Simulation summary

Task: estimate the r2SCAN+U and HSE06 result for BaFe(AsO₄)₂ [C2/m, monoclinic].
Answer: highest polar longitudinal frequency 902 cm-1

Q: What does r²SCAN give for K₂Zn₂Be₂Si₃O₁₁ [Imma, orthorhombic]?
A: The isochoric specific heat at 298 K is 0.684 J/(g K).

Task: estimate the HSE06 + SOC result for ZrSn₂Se₄ [Pbam, orthorhombic].
Answer: undoped carriers of each sign (600 K) 9.1e+15 per cm³ and undoped carriers of each sign (900 K) 4.2e+17 per cm³

Q: What does r2SCAN + SOC give for WMoSe₄ [P6̄m2, hexagonal] (remark: The undoped crystal's own electrons and holes change the coefficient by 10 μV/K or more up to 10¹⁸ per cm³ at 900 K, and the second set's often at heavier doping and lower temperature too. Those values hang on the gap, and on giving electrons and holes the same relaxation time. r2SCAN usually makes a gap too narrow. HSE06 gives these bands a gap of 1.27 eV)?
A: The undoped Seebeck coefficient (a, 600 K) is -9 μV/K, the undoped Seebeck coefficient (a, 900 K) is 37 μV/K, the undoped Seebeck coefficient (c, 600 K) is -467 μV/K and the undoped Seebeck coefficient (c, 900 K) is -412 μV/K.

Q: What does r2SCAN+U give for CrVF₆ [R3̄, rhombohedral]?
A: The energy above hull is 0.0 meV/atom and the density is 3.75 g/cm³.

Task: estimate the r2SCAN+rVV10 result for NH4GaF4 [I4/mcm].
Answer: energy of formation -1.8 eV per atom

Q: What does r²SCAN give for Ba2TaO4 [I4/mmm]?
A: The plasma energy is 3.4 eV, the root mean square Fermi speed is 0.50 ×10⁶ m/s, the states of both spins at Fermi level is 0.28 per eV per atom, the electron phonon coupling lambda is 0.37, the transport electron phonon coupling is 0.40 and the phonon energy below which half of the transport coupling lies is 29 meV.

Task: estimate the HSE06 result for NaSr4Sb3O12 [P21/c].
Answer: electronic permittivity 3.56, refractive index 1.89, birefringence 0.006, reflectance below the gap 0.095 and electronic polarisability 29.4 Å³ per formula unit

Q: What does r2SCAN+rVV10 give for BaLaAgSe₂S [Cmcm, orthorhombic] (at 600 K)?
A: The lattice thermal conductivity (a) is 1.3 W/(m K), the lattice thermal conductivity (b) is 0.70 W/(m K) and the lattice thermal conductivity (c) is 0.96 W/(m K).

Q: What does r²SCAN give for La₂Ta₂O₇F₂ [C2/m, monoclinic]?
A: The static permittivity is 28.

Task: estimate the r2SCAN + SOC result for electrons in the conduction band of alpha-CuInSe₂ (remark: The undoped crystal's own electrons and holes change the coefficient by 10 μV/K or more up to 10¹⁸ per cm³ at 300 K, up to 10¹⁸ at 600 K and up to 10¹⁹ at 900 K, and the second set's often at heavier doping and lower temperature too. Those values hang on the gap, and on giving electrons and holes the same relaxation time. r2SCAN can close a real gap).
Answer: Seebeck coefficient at 300 K (doping 1e+18 per cm³) -74 μV/K and Seebeck coefficient at 300 K (doping 1e+19 per cm³) -49 μV/K

Task: estimate the r²SCAN result for SrB2S4 [P21/c] (at 300 K).
Answer: median speed (heat carriers along the best direction) 1.9 km/s and median lifetime (heat carriers along the best direction) 7.6 ps

Task: estimate the HSE06 + SOC result for p-type transport in corundum-type In₂S₃.
Answer: Seebeck coefficient at 300 K (doping 1e+18 per cm³) 625 μV/K, Seebeck coefficient at 300 K (doping 1e+19 per cm³) 428 μV/K, Seebeck coefficient at 300 K (doping 1e+20 per cm³) 235 μV/K and Seebeck coefficient at 300 K (doping 1e+21 per cm³) 81 μV/K

Task: estimate the r²SCAN result for Mn₂TiSe₄ [Cm, monoclinic] (at 300 K).
Answer: median free path (heat carriers) 9.4 nm, median speed (heat carriers) 2.1 km/s and median lifetime (heat carriers) 4.2 ps

Task: estimate the r²SCAN result for BaAs₂O₆ [P6₃/mcm, hexagonal] (at 300 K).
Answer: frequency below which heat is carried (50%) 88 cm-1 and frequency below which heat is carried (90%) 314 cm-1

Q: What does r2SCAN+rVV10 give for Sb₄Se₃ [R3̄m, rhombohedral] (remark: may be too low, without LO-TO splitting)?
A: The highest phonon frequency is 197 cm-1.